{"compound": "rhombohedral CoPt3(11-20) slab", "space_group": "R-3m", "system": "8.2 Å film", "method": "SOGGA", "work function [eV]": 5.1}
{"compound": "double perovskite La2O6RhZn(010) slab", "system": "11.3 Å film", "method": "PBEsol", "work function [eV]": 5.1}
{"compound": "Pt4S3Se5", "system": "Sb substituting for Pt (site 3 of 4) in a sheet, 1 in 12", "method": "HSE06", "remark": "doubtful", "work function [eV]": 4.5}
{"compound": "tetragonal Au3Cu(100) slab", "space_group": "I4/mmm", "system": "4.0 Å film", "method": "HSE12s", "work function [eV]": 5.0}
{"compound": "tetragonal AgInTiZn(110) slab", "space_group": "P4mm", "system": "4.2 Å film", "method": "r2SCAN+SOC", "work function [eV]": 4.2}
{"compound": "Nb2W", "system": "(001) film, about 10 Å thick", "method": "HSE06", "work function [eV]": 3.9}
{"compound": "hexagonal MnMoP2(11-20) slab", "space_group": "P6_3/mmc", "system": "4.8 Å film", "method": "PBEsol", "work function [eV]": 4.8}
{"compound": "tetragonal AlRh2Ti(100) slab", "space_group": "I4/mmm", "system": "8.2 Å film", "method": "r2SCAN+rVV10", "work function [eV]": 4.5}